amorphous In-Ga-Zn-O (In:Ga:Zn = 3:1:2), O atom (bonded to 3 In and 1 Zn at 2.13 to 2.20 Å), no defects, quench #7
functional: LAK on r2SCAN geometries
remark: such values missed their lab check; a learned potential made the glass; the sign means little, as η is near 1
¹⁷O C_Q: -1.09 MHz

amorphous form of In2O3, O atom (bonded to 3 In at 2.08 to 2.18 Å), no defects, quench #2
functional: r2SCAN
remark: such values missed their lab check; a learned potential made the glass
¹⁷O C_Q: 2.96 MHz
electric field gradient asymmetry parameter: 0.28

amorphous form of Ga2O3, O atom (bonded to 3 Ga at 1.87 to 1.92 Å), no defects, quench #3
functional: HSE06 on r2SCAN geometries
remark: such values missed their lab check; a learned potential made the glass
¹⁷O C_Q: 4.48 MHz

amorphous In-Ga-Zn-O (In:Ga:Zn = 1:2:1), O atom (bonded to 2 In and 1 Ga at 1.86 to 2.07 Å), no defects, quench #4
functional: HSE06 on r2SCAN geometries
remark: such values missed their lab check; a learned potential made the glass
¹⁷O C_Q: 5.50 MHz